Calculations on PbCdSe2 [R-3m] with DFT-PBEsol (remark: doubtful) yield a low-frequency dielectric constant of 64.9.

Calculations on B1 BaS (at 1.5 GPa) with DFT (LDA) yield a low-frequency dielectric constant of 13.6. Experimentally, BaS (Fm-3m) at ambient pressure has a static permittivity of 11.3.

Calculations on ordered Sc₀.₅Ga₀.₅N [R3m, rhombohedral] with DFT-PBEsol yield a low-frequency dielectric constant of 12.4.

With DFT-PBEsol, we obtain for hawleyite (CdS) ((001) in-plane biaxial strain of +4.5%) (remark: doubtful) a low-frequency dielectric constant of 10.5. In the lab, unstrained CdS (P63mc) shows a static permittivity of 9.02 (single crystal, 300 K, component for shear acoustic mode).

With DFT (LDA), we obtain for LaScO3 [P-6m2] a low-frequency dielectric constant of 15.1. Experiment gives LaScO3 (Pnma) a static permittivity of 30 (298 K).

With DFT-PBEsol, we obtain for ZnGeN₂ [R3̄m, rhombohedral] (remark: doubtful) a low-frequency dielectric constant of 57.1.

Calculations on the lithium iodide LiI [P6₃mc, hexagonal] with DFT (LDA) yield a low-frequency dielectric constant of 4.9. In experiments on LiI (Fm-3m), the static permittivity is 16.85.

Calculations on fluorite CaF₂ with DFT-PBEsol yield a low-frequency dielectric constant of 7.8. Experimentally, it has a static permittivity of 6.64 (303 K).

With DFT-PBEsol, we obtain for CaGeN₂ [R3̄m, rhombohedral] a low-frequency dielectric constant of 9.7.

With DFT-PBEsol, we obtain for ordered CsI₀.₇₅Br₀.₂₅ [Im3̄m, cubic] a low-frequency dielectric constant of 10.1.

With DFT-PBEsol, we obtain for GaBP₂ [P3m1, trigonal] (remark: doubtful) a low-frequency dielectric constant of 11.2.

With DFT-PBEsol, we obtain for TiPdGe [F-43m] a low-frequency dielectric constant of 26.3.